monolayer of MoS2, then modified (S replaced by 2 O: 5.7 per nm²), recoil ejection of Mo from the surface, kick along the outward normal to the Mo atom, which has 3 Mo-S and 3 Mo-O bonds to the surface and lies 3.67 Å below the highest atom, 1.40 nm² cell at 0 K by RPBE on r2SCAN geometries (remark: not checked against measurements) -> unrelaxed removal energy of neutral Mo (all atoms fixed) 12.28 eV
amorphous oxide with a metal composition of In:Ga:Zn = 3:2:1, O atom (bonded to 2 In and 1 Ga; 3.42 Å from the defect) at interstitial H (charge -1; as a hydroxyl; nearest metals Ga at 2.4 Å, In at 2.8 Å, In at 3.0 Å, In at 3.2 Å and Ga at 3.2 Å) by DFT (r2SCAN) (remark: such values missed their lab check; a learned potential made the glass; it may ionize in a larger cell; metals trap two of the electrons, and in HSE06 such forms are almost never as stable as charge +1; includes a lasting rearrangement of the glass) -> nuclear quadrupole coupling constant C_Q of ¹⁷O 3.42 MHz, asymmetry η_Q of the quadrupole coupling tensor 0.78
amorphous HfO2 with 6.7 F per nm², etch step *HfF5 + HF(g) → *HfF5-F + H (on 1 O) (HF splitting its H-F bond), at a site where one Hf atom starts bonded to F at 1.89, F at 2.06, F at 2.09, F at 2.15, F at 2.16, O at 1.96 Å, 1.19 nm² cell by r2SCAN+rVV10 (remark: not checked against measurements; one patch of a glass that a learned potential made; one site of one small amorphous model; the surface is metastable, as it has a lower form) -> adsorption energy before reaction (negative if bound) -0.56 eV, reaction energy ΔE_r from the isolated reactants to the product -0.58 eV
low-cristobalite SiO₂(101) (single-silanol coverage: 4.9 nm⁻²), band of the O-C stretch of CH3 bonded to O (the 2nd highest in wavenumber of 3 such; one mode per cell) at the reacting site before the step O-Hf(OMe)3* + H2S → O-Hf(OMe)2(SH)* + MeOH (earlier: Hf(OMe)4 monomer binds at O-H and loses OMe as MeOH), 1.6 nm² cell by rev-vdW-DF2 (remark: not checked against measurements) -> integrated IR absorption intensity per cell, polarised along the surface normal 31 km/mol
amorphous GaZnO_x (Ga/Zn = 1/2), Zn atom (with a share of the trapped electrons; neighbours O at 1.99, 2.02 and 2.03 Å; nearest metal Zn at 2.61 Å; 1.51 Å from the defect) at an O vacancy (charge 0; the missing O was bonded to 4 Zn; nearest metals Zn at 1.5 Å, Zn at 1.6 Å, Zn at 1.9 Å, Zn at 2.2 Å and Zn at 3.1 Å) by LAK on r2SCAN geometries (remark: such values missed their lab check; a learned potential made the glass) -> ⁶⁷Zn quadrupole coupling constant (C_Q) 16.5 MHz, asymmetry η_Q of the quadrupole coupling tensor 0.71
reaction Hf(N(CH3)2)(NH2)(Cp)* → Hf(HN(CH3)2)Cp(NH)* on Hf/N-terminated HfN(100) by harmonic transition-state theory on r2SCAN+rVV10//rev-vdW-DF2 (remark: the same calculation in rev-vdW-DF2 missed its lab check on barriers) -> lg(k_fwd/s⁻¹) at 200 °C -8.0, lg(k_fwd/s⁻¹) at 300 °C -4.3, lg(k_fwd/s⁻¹) at 400 °C -1.6, log₁₀ of the backward rate constant k_b (s⁻¹) at 300 °C 8.4
amorphous InZnO_x (In/Zn = 1/1), O atom (bonded to 2 In and 2 Zn at 1.96 to 2.24 Å), defect-free, quenched sample 7 by r2SCAN with semicore states (remark: such values missed their lab check; a learned potential made the glass) -> nuclear quadrupole coupling constant C_Q of ¹⁷O -2.83 MHz
phosphorus-doped R3m InGaZnO₄ with a dopant concentration of 1.4×10²¹ cm⁻³ (11.1% of the gallium sites), crystal with Ga and Zn in separate layers, periodic array of neutral dopants, at the undoped r2SCAN lattice, site symmetry m, no spin-orbit coupling by TASK on r2SCAN geometries (remark: the same calculation in HSE06 missed its lab check; another form is close in energy, and other methods may prefer it) -> ΔE_BM (pristine host, rigid-band model, equal electron density) 1.798 eV, electron effective mass from the plasma frequency (undoped host, rigid bands, same n) 0.639 m_e, bare plasma energy for the same number of electrons in the rigid bands of the undoped host 2.43 eV
cubic gallium monophosphide, substitutional zirconium on the gallium site, charge -1, spin 1, about Td symmetry, nucleus: Zr with 4 P at 2.51 to 2.52 Å, part of the defect and with the most spin by r2SCAN on HSE06 geometries (remark: hardly checked against measurements for such a metal; the orbital term is left out, and may be large; the isotropic part lacks core polarization; in a test radical the isotropic part was over 25% off the all-electron value) -> b(⁹¹Zr) (axial hf coupling, A∥ = a + 2b) 0.00 MHz
AlN(0001) with 3/4 ML of F (1 ML = one per top-layer Al atom), intact adsorbed SiH4, coverage 1.00 per nm² by r2SCAN on r2SCAN+rVV10 geometries (remark: the slab has an unscreened polarization field; a bond of the surface opens) -> E_vac(with adsorbate) − E_vac(without adsorbate) 0.31 eV
amorphous In-Ga-Zn oxide (In:Ga:Zn = 2:3:1), O atom (bonded to 1 In and 2 Ga; 3.06 Å from the defect) at an O vacancy (charge 0; the missing O was bonded to 2 In, 1 Ga and 1 Zn; nearest metals Zn at 1.6 Å, Ga at 1.7 Å, In at 2.4 Å, In at 2.6 Å and In at 3.5 Å) by HSE06 on r2SCAN geometries (remark: such values missed their lab check; a learned potential made the glass) -> nuclear quadrupole coupling constant C_Q of ¹⁷O 4.86 MHz
near-interface Ga vacancy in a pseudomorphic Al₀.₂₅Ga₀.₇₅N/GaN(0001) heterostructure, 6.2 Å into the GaN from interface 1, the Ga face, (0001), of GaN against Al0.25Ga0.75N, at a site bonded to 4 N by hybrid DFT (HSE06) (remark: one site in one model; a metastable level; the defect moves or rebonds away from this site; this method missed its lab check) -> thermodynamic charge-state transition energy (+3/+2) from the valence band top of GaN 0.89 eV, energy from the +3/+2 defect transition level up to the GaN CBM 2.32 eV, thermodynamic charge-state transition energy (+3/+2) from the valence band top of Al₀.₂₅Ga₀.₇₅N 1.16 eV, energy from the +3/+2 defect transition level up to the Al₀.₂₅Ga₀.₇₅N CBM 2.56 eV
tetragonal SrTiO3 (I4/mcm), Tc on Ti's site, charge +2, spin 1/2, about C1 symmetry, nucleus: O with 1 Tc at 1.88 Å, 1 Ti at 2.10 Å and 2 Sr at 2.75 to 2.76 Å, 1.88 Å from the atom with the most spin by DD-PBE0 on HSE06 geometries (remark: some of the distortion may be the host's own) -> isotropic hyperfine parameter a for ¹⁷O -4.40 MHz, ¹⁷O anisotropic hfi parameter (A∥ − a)/2 -15.8 MHz, ∫(ρ↑ − ρ↓) dV over the atom's Voronoi cell 0.096 electrons
tetragonal hafnium(IV) silicate (HfSiO₄) (I4₁/amd, tetragonal), complex formed by a vacancy on the oxygen sublattice and an interstitial hydrogen atom, charge -1, atom: O with 1 Si at 1.62 Å and 2 Hf at 2.24 to 2.32 Å, 4.1 Å from the defect by PBEsol ΔSCF on r2SCAN geometries (remark: such values missed their lab check) -> O 1s BE shift vs. pristine crystal -0.73 eV
clean Rh(111), C atom (in CH3S; bonded to 3 H and S) of reacted MeSH (split into CH3S (on Rh) and H (on Rh)), coverage 1.01 per nm² by r2SCAN ΔSCF on r2SCAN+rVV10 geometries (remark: not checked against measurements; other products may be lower) -> core-level C 1s binding-energy shift (relative to C bonded to 3 H and S in gaseous MeSH, after adding the adsorbate-free surface's work function) -1.52 eV, initial-state part of the C 1s shift (relative to C bonded to 3 H and S in gaseous MeSH, after adding the adsorbate-free surface's work function) 1.41 eV, final-state (screening) part of the C 1s shift (relative to C bonded to 3 H and S in gaseous MeSH, after adding the adsorbate-free surface's work function) -2.93 eV
short-circuited Rh(111)/Hf₀.₅Zr₀.₅O₂(111)/Rh(111) capacitor with the film in the ferroelectric Pca2_1 phase, 6 cation planes thick, ordered alloy, fcc Rh strained to fit the film, abrupt single-domain model, polarization counted from cubic fluorite, with 1/2 O removed and 1/2 N added for each outermost cation at its top interface, polarized away from the top interface by LDA on r2SCAN+rVV10 geometries (remark: not checked against measurements) -> n-type Schottky barrier shift at the top interface with respect to the stoichiometric case -0.17 eV
clean Mo(110), Se atom (bonded to 2 H, and to 2 Mo of the surface) of intact adsorbed H2Se, coverage 0.89 per nm² by RPBE ΔSCF on r2SCAN+rVV10 geometries (remark: not checked against measurements; at best metastable, as a reacted form is lower) -> work-function-corrected Se 3d5/2 binding energy shift vs. Se with 2 bonded H neighbours in H₂Se vapour (Φ of the adsorbate-free surface added) -1.83 eV
fluorinated β-Ga₂O₃(010) with 11.6×10¹⁴ F/cm², ligand transfer F* + SiF3Cl → Cl* + SiF4, which hands Cl to a top Ga atom (originally bonded to 3 F and 2 O), 1.37 nm² cell by r2SCAN+rVV10 (remark: this method missed its lab check on barriers; the barrier may be largely the molecule's release from another site; the surface is metastable, as it has a lower form) -> reaction barrier with respect to the adsorbed reactant 0.47 eV, E_TS relative to the separated reactants -0.47 eV, E_a,rev (from the adsorbed products) 0.21 eV
sulfur diffusion along the CSL heterointerface of Ir(111) and N-terminated TaN(0001) in the WC structure, matched at 16:13 surface cells, rotated by 13.9°, TaN strained by 2.7% and 2.7% by DFT (r2SCAN) (remark: this method missed its lab check; an idealized interface) -> activation energy Q for diffusion parallel to [1̄01], incl. any defect formation 1.70 eV, activation energy Q for diffusion parallel to [12̄1], incl. any defect formation 1.70 eV, change in diffusion activation energy from bulk to boundary (direction of lowest activation energy) -1.02 eV, E_a,gb(min) − E_a,bulk + ΔE_seg -3.51 eV
amorphous oxide with a metal composition of In:Ga:Zn = 1:4:1, O atom (bonded to 3 Ga; 2.84 Å from the defect) at an O vacancy holding two H (charge +2; as one H on metal and a hydroxyl; the missing O was bonded to 1 In, 1 Ga and 2 Zn; nearest metals Zn at 1.9 Å, Zn at 2.0 Å, Ga at 2.2 Å, In at 2.4 Å and Ga at 3.5 Å) by HSE06 on r2SCAN geometries (remark: such values missed their lab check; a learned potential made the glass; the structure isn't a minimum in HSE06) -> nuclear quadrupole coupling constant C_Q of ¹⁷O 5.38 MHz
tetragonal Ti₂CN (I4₁/amd, tetragonal), interstitial cadmium atom, an ordered alloy by RPBE on r2SCAN geometries (remark: not checked against measurements; it pushes an atom of N off its site) -> heat of solution of Cd from bulk cadmium 11.30 eV
exchange reaction ZrH₂Cl₂(g) + BH₃(g) → ZrH₃Cl(g) + BH₂Cl(g) by collision-limit rate theory on ωB97M-V//ωB97X-D3(BJ) (remark: not checked against measurements; no saddle was found, and the real rate may be far lower; the pair may be trapped as a complex) -> upper-bound log₁₀[k_∞(100 °C)/(cm³ molec⁻¹ s⁻¹)] -25.4, upper-bound log₁₀[k_∞(200 °C)/(cm³ molec⁻¹ s⁻¹)] -21.8, upper-bound log₁₀[k_∞(300 °C)/(cm³ molec⁻¹ s⁻¹)] -19.5, upper-bound log₁₀[k_∞(400 °C)/(cm³ molec⁻¹ s⁻¹)] -17.9
α-Al2O3 (R-3c), C on Al's site next to C on O's site, charge 0, C1 symmetry, local vibrational mode: the highest of 3, shared by the defect's C and C by HSE06 at r2SCAN's lattice (remark: its lab check passed, but had no case like this) -> harmonic wavenumber ν̃ 1543 cm^-1
amorphous Ga-Zn oxide (Ga:Zn = 5:1), Ga atom (bonded to 4 O at 1.79 to 1.89 Å) (the higher in coupling of 2 such), defect-free, quenched sample 3 by LAK on r2SCAN geometries (remark: such values missed their lab check; a learned potential made the glass) -> C_Q(⁷¹Ga) -20.4 MHz
a single B adatom on Ru(10-10) by RPBE (remark: the same calculation in r2SCAN+rVV10 missed its lab check on barriers; the slab's magnetism may be an artefact) -> E_d (hopping, easiest direction) 0.768 eV
InGaZnO₄ in the amorphous state, O atom (bonded to 2 Ga and 1 Zn; 2.76 Å from the defect) at an O vacancy holding one H (charge -1; as H on metal; the missing O was bonded to 2 Ga and 1 Zn; nearest metals Ga at 1.5 Å, Ga at 1.5 Å, Zn at 2.0 Å, Zn at 3.8 Å and In at 3.8 Å) by DFT (r2SCAN) (remark: not checked against measurements; a learned potential made the glass; metals trap two of the electrons, and in HSE06 such forms are almost never as stable as charge +1; without the cell's charged background, about 0.2 eV higher per unit of positive charge; with the core hole its sign may differ) -> O 1s BE shift (initial state only) vs. mean O BE of the defect-free film 0.44 eV, initial-state ΔBE(O 1s) vs. the same atom without the defect -0.25 eV
amorphous In-Ga oxide (In:Ga = 3:1), O atom (bonded to 2 In and 2 Ga; to 1 In and 2 Ga without the defect; 2.97 Å from the defect) at an O vacancy (charge 0; the missing O was bonded to 3 In and 1 Ga; nearest metals Ga at 1.6 Å, In at 2.0 Å, In at 2.3 Å, In at 2.7 Å and Ga at 3.4 Å) by LAK on r2SCAN geometries (remark: such values missed their lab check; a learned potential made the glass; it may ionize in a larger cell) -> nuclear quadrupole coupling constant C_Q of ¹⁷O 4.38 MHz
amorphous GaZnO_x (Ga/Zn = 1/1), O atom (bonded to 2 Ga and 2 Zn; 3.38 Å from the defect) at an O vacancy holding two H (charge +2; as one H on metal and a hydroxyl; the missing O was bonded to 2 Ga and 1 Zn; nearest metals Ga at 1.5 Å, Zn at 2.4 Å, Ga at 2.5 Å, Zn at 3.1 Å and Zn at 3.3 Å) by LAK on r2SCAN geometries (remark: such values missed their lab check; a learned potential made the glass; the sign means little, as η is near 1) -> nuclear quadrupole coupling constant C_Q of ¹⁷O -1.89 MHz
atomic Al adsorbed on Al/Sc-terminated Al3Sc(111) precovered with 15.3 Al per nm², 2.03 nm² cell by RPBE//rev-vdW-DF2 (remark: the same calculation in rev-vdW-DF2 missed its lab check on clean surfaces; an adsorbed state may be short-lived) -> formation energy with solid elemental Al as reference 0.54 eV
a-Si:H (10% H, H₁₂Si₁₀₈ cell), reaction Si-H + HCl → Si-Cl + H2 of one molecule with one Si-H bond, at one 1.5 Å bond picked as typical, with the attacked Si bonded to H at 1.50, Si at 2.33, Si at 2.35 and Si at 2.48 Å, and the leaving H to 1 Si by r2SCAN on r2SCAN+rVV10 geometries (remark: not checked against measurements; a learned potential made the glass; some cells of the glass have a lower form) -> ΔE(free molecule + empty glass → pre-reaction complex) 1.05 eV
orthorhombic titanium disilicide (TiSi₂) (Cmcm, orthorhombic), substitutional gallium on the silicon site, the lowest of the inequivalent sites by PBEsol on r2SCAN geometries (remark: not checked against measurements) -> dissolution energy of Ga with elemental bulk Ga and Si as reference states 0.14 eV
a regular As-As bond with added F near the interface of Al2O3 on As-terminated GaAs(001), 1.0 Å into the GaAs from interface 1, the upper As-terminated (001) face of GaAs against Al2O3 by DFT (r2SCAN) (remark: one site in one model; the passivant doesn't stay bonded at the defect; the defect moves or rebonds away from this site; includes a wider rearrangement of the stack; not checked against measurements) -> energy gained by binding F, relative to interstitial F 8.9 Å into GaAs, for E_F at the GaAs valence-band edge 2.29 eV, fluorine binding energy (> 0 if bound) relative to the interstitial 8.9 Å within GaAs, E_F at mid-gap of GaAs 2.29 eV, energy to release F into an interstitial site 8.9 Å into GaAs, Fermi level at the GaAs conduction-band minimum 2.29 eV